DFT results

crystal  system  functional  remark  O K-edge σ_abs at peak 1 of 2 [Mb]  absolute height of the 2nd of 2 peaks in the oxygen K-edge absorption spectrum [Mb]
amorphous InGaZnO4 of low density (4.75 g/cm³)  O atom (of a hydroxyl; neighbours Zn at 2.05 Å (which has 5 O), In at 2.21 Å (5 O), In at 2.37 Å (6 O); H at 0.981 Å; 0.98 Å from the defect) at interstitial H (charge +1; as a hydroxyl; nearest metals In at 2.6 Å, In at 2.6 Å, Zn at 2.8 Å, In at 2.8 Å and Zn at 3.0 Å), 1 eV broadening, energy scale calibrated to ZnO's measured peak  LAK with a full core hole on r2SCAN geometries  not checked against measurements; a learned potential made the glass  1.16  0.38